Simulation summary

## Ba3As (barium arsenide) (R-3m)
HSE06 hybrid DFT results
average DOS within approximately ±0.2 eV of the Fermi level: 0.748 states/eV per atom
Fermi velocity averaged over the Fermi surface: 2.908 10⁵ m/s

## CdZnTe2 (cadmium zinc telluride) (Pmc21), (110) facet, film 3.8 angstroms in thickness
PET-OMAD-S (machine-learned potential) results
surface energy σ: 0.23 J m⁻²

## Ba1 Ca4 Se3 Te2 (Cm)
r²SCAN+SOC results
remark: doubtful: it includes the strain energy of another functional's geometry
formation enthalpy: -2.13 eV atom⁻¹

## Ba4Ti3O10 (barium titanium oxide) (Fmm2), point defect H_O (site 2 of 4), 1 of 20 replaced
HSE06 hybrid DFT results
remark: doubtful: it includes the strain energy of another functional's geometry
substitution energy: 4.50 eV

## Sc2C (scandium carbide) (P-3m1), point defect Sb_Sc, 1 of 18 replaced
optB86b-vdW results
remark: doubtful: it includes the strain energy of another functional's geometry
substitution energy: 1.51 eV

## In2Al2As3Sb (Amm2)
PET-MAD-S 1.6+D3(BJ) (machine-learned potential) results
K_0: 60 GPa

## ZnInSn (F-43m)
MACE-MPA-0 (machine-learned potential) results
formation enthalpy: 0.05 eV atom⁻¹

## YB4 (yttrium boride) (P4/mbm), point defect Br_B (site 2 of 3), x_Br = 3.12%
r2SCAN meta-GGA results
average DOS within approximately ±0.4 eV of the Fermi level: 0.152 states/eV per atom

## Cs3NaLa2Ru2O12 (P-4m2)
SevenNet-l3i5 (machine-learned potential) results
volume: 16.7 Å^3/atom

## BaCuO2 (barium copper oxide) (P4/mmm)
HSE06 hybrid DFT results
elastic stiffness coefficient c33: 175.8 GPa
elastic stiffness coefficient c44: 51.04 GPa
Poisson's ratio from the Hill-averaged bulk and shear moduli: 0.266
longitudinal wave velocity of the polycrystalline aggregate: 5.406 km/s
speed of sound (shear waves, polycrystal): 3.054 km/s
Debye temperature (elastic): 409.4 K

## BaCuO6I (P312), neutral Cu vacancy, 54-atom cell
r²SCAN+rVV10 results
total spin moment per cell: 7 Bohr magnetons
max. atomic spin moment m_s: 1.011 Bohr magnetons

## As3 Cu4 N5 P4 (P1)
HSE06 hybrid DFT results
remark: doubtful: it includes the strain energy of another functional's geometry
excess enthalpy over a mechanical mixture of I-42d CuPN2 and I-42d CuPAs2: 200.2 meV/atom

## BaNiCu2 (R-3m)
DFT (PBEsol) results
average DOS within approximately ±0.4 eV of the Fermi level: 0.622 states/eV per atom

## Mg3Y3PdCu2 intermetallic (P-62m)
vdW-DF2 results
average DOS within approximately ±0.2 eV of the Fermi level: 1.004 states/eV per atom

## TiIrPdCu intermetallic (F-43m), (110) facet, film 10.7 angstroms in thickness
r²SCAN+SOC results
vacuum work function: 4.64 eV

## TaNiB (tantalum nickel boride) (Cmcm)
HSE06 hybrid DFT results
average DOS within approximately ±0.2 eV of the Fermi level: 0.220 states/eV per atom

## TaCu2Zn3 (P4/mmm), (110) surface, 8.0 Å film
DFT-LDA results
remark: doubtful: it includes the strain energy of another functional's geometry
surface energy σ: 2.36 J m⁻²

## Sr3Ag11 (C2/m), Ca substituting for Sr (16-fold site), 1 in 6
DFT (PBEsol) results
unit cell dimension a: 14.37 Å
b: 9.732 Å
lattice parameter c: 4.575 Å
average distance from the impurity site to the 16 nearest atoms: 3.350 Å
ΔV/V (per-atom volumes): -0.960 %

## Mg2Zn3Ga4 intermetallic (Fmmm), (110) facet, film 4.4 angstroms in thickness
HISS results
calculated energy band gap: 0.00 eV

## Br2 Cl4 Cs2 Sn1 (I4/mmm)
r2SCAN meta-GGA results
electron effective mass m*: 0.53 m_e

## Y2RuNi3Si4 (yttrium ruthenium nickel silicide) (P-4m2), point defect Ag_Ni (4-fold site), 1 of 12 replaced
r2SCAN meta-GGA results
average DOS within approximately ±0.4 eV of the Fermi level: 0.368 states/eV per atom

## 3R-LaCuO2, point defect Ge_Cu, 1 of 8 replaced
HSE06 hybrid DFT results
unit cell dimension a: 3.846 Å
lattice parameter c: 16.84 Å
average distance from the impurity site to the 2 nearest atoms: 1.835 Å
ΔV/V (per-atom volumes): -0.624 %

## Cl1 Co1 F1 (P21/m), atomically thin sheet, thickness 1 layer
r2SCAN meta-GGA results
magnetization M: 1.00 Bohr magnetons per atom

## ZrPd2O6 (P-31m), (11-20) surface, 5.1 Å film
DFT (PBEsol) results
E_vac − E_CBM: 6.41 eV

## Mo2VSe6 (Cm), neutral V interstitial, 27-atom cell, from the pure elements
r2SCAN meta-GGA results
remark: doubtful: it includes the strain energy of another functional's geometry
defect formation enthalpy ΔH_f: -0.87 eV

## Au9Sn intermetallic (C2/m)
PET-OMat-S (machine-learned potential) results
VRH shear modulus G: 6.05 GPa
VRH-averaged elastic modulus E: 17.84 GPa
Poisson's ratio from the Hill-averaged bulk and shear moduli: 0.474
longitudinal wave velocity of the polycrystalline aggregate: 2.712 km/s
speed of sound (shear waves, polycrystal): 0.598 km/s
Debye temperature (elastic): 76.83 K

## Fe3Al (Fm-3m), Li substituting for Fe (next to 8 Fe), 1 in 24
r2SCAN meta-GGA results
unit cell dimension a: 5.791 Å
average distance from the impurity site to the 8 nearest atoms: 2.466 Å
ΔV/V (per-atom volumes): 0.249 %

## IrCuZnGa intermetallic (I-4m2), (100) facet, film 5.7 angstroms in thickness
HSE06 hybrid DFT results
remark: doubtful: it includes the strain energy of another functional's geometry
surface energy σ: 1.52 J m⁻²

## Fe4 S4 Se1 Te3 (Cm)
mBEEF results
formation enthalpy: -0.23 eV atom⁻¹

## Hf3Rh2CuGaAl2 (Amm2)
PET-OMAD-S (machine-learned potential) results
volume: 16.2 Å^3/atom

## BaGe3 (I4/mmm)
HSEsol results
volume: 23.4 Å^3/atom

## As1 C1 Nb1 Ta1 (P-6m2), point defect Bi_As (next to 6 Nb), 1 of 8 replaced
SevenNet-0 (machine-learned potential) results
substitution energy: 1.90 eV